DFT results

DFT-HSE06 predicts that monoclinic Cs2RbPuCl6 (space group P2_1/c) has a calculated min. direct gap of 3.77 eV. r2SCAN+rVV10 gives tetragonal Cs3Pb2Cl7 (space group I4/mmm) a mean atoms-in-molecules (AIM) basin volume for Cs of 41.6 Å³, a mean atoms-in-molecules (AIM) basin volume for Pb of 22.6 Å³ and a mean atoms-in-molecules (AIM) basin volume for Cl of 36.4 Å³.